| Crystal | Case | Functional | Remark | ¹⁷O quadrupolar coupling constant C_Q [MHz] |
|---|---|---|---|---|
| amorphous phase of InGaZnO4 (270 K/ps quench) | O atom (bonded to 2 In and 1 Ga; 3.19 Å from the defect) at an O vacancy (charge +2; the missing O was bonded to 2 In, 1 Ga and 1 Zn; nearest metals In at 2.3 Å, Zn at 2.5 Å, In at 3.0 Å, Ga at 3.3 Å and Ga at 3.4 Å) | LAK on r2SCAN geometries | such values missed their lab check; a learned potential made the glass; includes a lasting rearrangement of the glass | 5.40 |